Computed values

[MACE-MPA-0 (machine-learned potential)] Sc₄SbS₃ [Pmm2, orthorhombic]: Voigt–Reuss–Hill shear modulus = 45.46 GPa, VRH Young's modulus = 113.2 GPa, VRH Poisson's ratio = 0.245, polycrystalline P-wave velocity = 5.734 km s⁻¹, vt (polycrystal) = 3.334 km s⁻¹, elastic-constant Debye temperature TD = 404.4 K
[PET-OMAD-S (machine-learned potential)] PtSbSe [P2₁3, cubic]: Voigt–Reuss–Hill shear modulus = 33.96 GPa, VRH Young's modulus = 91.74 GPa, elastic stiffness constant C11 = 154.3 GPa, elastic stiffness constant C12 = 76.30 GPa, elastic stiffness constant C44 = 30.96 GPa, VRH Poisson's ratio = 0.350
[MACE-MPA-0 (machine-learned potential)] Ba₂TlNbO₆ [C2/m, monoclinic]: Voigt–Reuss–Hill shear modulus = 34.51 GPa, VRH Young's modulus = 94.11 GPa, total energy with respect to the I4/m structure = -0.29 meV/atom, VRH Poisson's ratio = 0.364, polycrystalline P-wave velocity = 4.770 km s⁻¹, vt (polycrystal) = 2.208 km s⁻¹
[DFT (PBEsol)] Sr4SeTe3 [Cmmm]: Voigt–Reuss–Hill shear modulus = 23.28 GPa, VRH Young's modulus = 57.90 GPa, VRH Poisson's ratio = 0.243, polycrystalline P-wave velocity = 3.752 km s⁻¹, vt (polycrystal) = 2.185 km s⁻¹
[MACE-MPA-0 (machine-learned potential)] LaZnSi [P6̄m2, hexagonal]: Voigt–Reuss–Hill shear modulus = 48.76 GPa, VRH Young's modulus = 117.2 GPa, elastic stiffness constant C11 = 140.9 GPa, elastic stiffness constant C12 = 29.48 GPa, elastic stiffness constant C13 = 34.97 GPa, elastic stiffness constant C33 = 110.8 GPa
[PET-OMat-S (machine-learned potential)] In2GaYN4 [Amm2]: Voigt–Reuss–Hill shear modulus = 47.91 GPa, VRH Young's modulus = 126.5 GPa, VRH Poisson's ratio = 0.320, polycrystalline P-wave velocity = 5.534 km s⁻¹, vt (polycrystal) = 2.848 km s⁻¹, elastic-constant Debye temperature TD = 379.9 K
[PET-OMat-S (machine-learned potential)] SrPdFeAs2 [F222]: Voigt–Reuss–Hill shear modulus = 21.06 GPa, VRH Young's modulus = 54.57 GPa, VRH Poisson's ratio = 0.296, polycrystalline P-wave velocity = 3.313 km s⁻¹, vt (polycrystal) = 1.784 km s⁻¹, elastic-constant Debye temperature TD = 218.2 K
[MACE-MPA-0 (machine-learned potential)] KPtO6I [P312]: Voigt–Reuss–Hill shear modulus = 23.81 GPa, VRH Young's modulus = 61.17 GPa, elastic stiffness constant C11 = 131.4 GPa, elastic stiffness constant C12 = 52.34 GPa, elastic stiffness constant C13 = 21.25 GPa, elastic stiffness constant C33 = 45.67 GPa
[PET-MAD-S 1.6 (machine-learned potential)] Sr5PbSe6 [P-31m]: Voigt–Reuss–Hill shear modulus = 24.61 GPa, VRH Young's modulus = 62.36 GPa, elastic stiffness constant C11 = 69.89 GPa, elastic stiffness constant C12 = 33.11 GPa, elastic stiffness constant C13 = 25.59 GPa, elastic stiffness constant C33 = 95.25 GPa
[PET-MAD-S 1.6+D3(BJ) (machine-learned potential)] CaMgSn₂P₄ [I4̄, tetragonal]: Voigt–Reuss–Hill shear modulus = 15.70 GPa, VRH Young's modulus = 42.77 GPa, elastic stiffness constant C11 = 88.48 GPa, elastic stiffness constant C12 = 45.69 GPa, elastic stiffness constant C13 = 48.98 GPa, elastic stiffness constant C33 = 46.70 GPa
[SevenNet-l3i5 (machine-learned potential)] Ba₂SrCaSe₃S [C2/m, monoclinic], C2/m order with 50% unlike pairs: Voigt–Reuss–Hill shear modulus = 20.11 GPa, VRH Young's modulus = 51.72 GPa, highest phonon frequency at q = 0 for the cell used in the calculation = 180.7 cm-1, energy relative to the ordered Pm structure = 9.013 meV/atom, VRH Poisson's ratio = 0.286, polycrystalline P-wave velocity = 3.936 km s⁻¹
[r2SCAN meta-GGA] Ni₅CuAl₄ [P4/mmm, tetragonal]: Voigt–Reuss–Hill shear modulus = 61.49 GPa, VRH Young's modulus = 165.6 GPa, elastic stiffness constant C11 = 200.0 GPa, elastic stiffness constant C12 = 181.2 GPa, elastic stiffness constant C13 = 155.2 GPa, elastic stiffness constant C33 = 235.4 GPa
[GFN1-xTB (tight binding)] MoRh₈ [I4/mmm, tetragonal]: Voigt–Reuss–Hill shear modulus = 82.10 GPa, VRH Young's modulus = 212.8 GPa, elastic stiffness constant C11 = 292.0 GPa, elastic stiffness constant C12 = 94.92 GPa, elastic stiffness constant C13 = 133.8 GPa, elastic stiffness constant C33 = 254.7 GPa
[PET-MAD-S 1.6 (machine-learned potential)] Ta₂Si₂CGe₃ [Cmm2, orthorhombic]: Voigt–Reuss–Hill shear modulus = 56.48 GPa, VRH Young's modulus = 147.7 GPa, VRH Poisson's ratio = 0.307, polycrystalline P-wave velocity = 5.125 km s⁻¹, vt (polycrystal) = 2.703 km s⁻¹, elastic-constant Debye temperature TD = 347.2 K
[MACE-MPA-0 (machine-learned potential)] Sc₂Ir₃In₂ [R3m, rhombohedral]: Voigt–Reuss–Hill shear modulus = 52.27 GPa, VRH Young's modulus = 137.8 GPa, elastic stiffness constant C11 = 207.2 GPa, elastic stiffness constant C12 = 103.8 GPa, elastic stiffness constant C13 = 85.98 GPa, elastic stiffness constant C33 = 178.9 GPa
[MACE-MPA-0 (machine-learned potential)] ZnCoCr₃AlSe₈ [R3m, rhombohedral] (remark: not the ground state): Voigt–Reuss–Hill shear modulus = 28.05 GPa, VRH Young's modulus = 73.89 GPa, elastic stiffness constant C11 = 110.1 GPa, elastic stiffness constant C12 = 51.22 GPa, elastic stiffness constant C13 = 43.38 GPa, elastic stiffness constant C33 = 109.3 GPa
[MACE-MPA-0 (machine-learned potential)] Ni2AgIn2 [P3m1]: Voigt–Reuss–Hill shear modulus = 34.50 GPa, VRH Young's modulus = 91.45 GPa, elastic stiffness constant C11 = 131.8 GPa, elastic stiffness constant C12 = 78.93 GPa, elastic stiffness constant C13 = 48.85 GPa, elastic stiffness constant C33 = 168.0 GPa
[SevenNet-0 (machine-learned potential)] Y₄IrO₃ [Cmmm, orthorhombic]: Voigt–Reuss–Hill shear modulus = 25.63 GPa, VRH Young's modulus = 72.26 GPa, VRH Poisson's ratio = 0.409, polycrystalline P-wave velocity = 4.727 km s⁻¹, vt (polycrystal) = 1.851 km s⁻¹, elastic-constant Debye temperature TD = 245.2 K
[SevenNet-l3i5 (machine-learned potential)] Eu₂H₃I [P3̄m1, trigonal]: Voigt–Reuss–Hill shear modulus = 19.35 GPa, VRH Young's modulus = 49.98 GPa, elastic stiffness constant C11 = 67.75 GPa, elastic stiffness constant C12 = 27.30 GPa, elastic stiffness constant C13 = 22.63 GPa, elastic stiffness constant C33 = 79.15 GPa
[SevenNet-l3i5 (machine-learned potential)] MgSc2SnO6 [R3]: Voigt–Reuss–Hill shear modulus = 73.53 GPa, VRH Young's modulus = 190.6 GPa, elastic stiffness constant C11 = 272.6 GPa, elastic stiffness constant C12 = 128.0 GPa, elastic stiffness constant C13 = 96.05 GPa, elastic stiffness constant C33 = 226.7 GPa
[SevenNet-l3i5 (machine-learned potential)] Zr₂AuNiCu₂In₂ [P4̄m2, tetragonal]: Voigt–Reuss–Hill shear modulus = 25.91 GPa, VRH Young's modulus = 72.12 GPa, elastic stiffness constant C11 = 146.8 GPa, elastic stiffness constant C12 = 79.78 GPa, elastic stiffness constant C13 = 103.2 GPa, elastic stiffness constant C33 = 131.0 GPa
[DFT (PBEsol)] Pb₂MgSbBi [Cmc2₁, orthorhombic], on the lattice of Ca2MgSbBi: Voigt–Reuss–Hill shear modulus = 14.13 GPa, VRH Young's modulus = 37.80 GPa, VRH Poisson's ratio = 0.338, polycrystalline P-wave velocity = 2.579 km s⁻¹, vt (polycrystal) = 1.276 km s⁻¹, elastic-constant Debye temperature TD = 138.1 K
[PET-OMAD-S (machine-learned potential)] Al₄P₃Bi [I4̄2m, tetragonal]: Voigt–Reuss–Hill shear modulus = 35.10 GPa, VRH Young's modulus = 90.10 GPa, elastic stiffness constant C11 = 101.3 GPa, elastic stiffness constant C12 = 53.11 GPa, elastic stiffness constant C13 = 53.86 GPa, elastic stiffness constant C33 = 99.63 GPa
[SevenNet-0 (machine-learned potential)] Mo3Co3Cu [R3m]: Voigt–Reuss–Hill shear modulus = 23.43 GPa, VRH Young's modulus = 67.22 GPa, elastic stiffness constant C11 = 249.6 GPa, elastic stiffness constant C12 = 162.3 GPa, elastic stiffness constant C13 = 126.5 GPa, elastic stiffness constant C33 = 223.2 GPa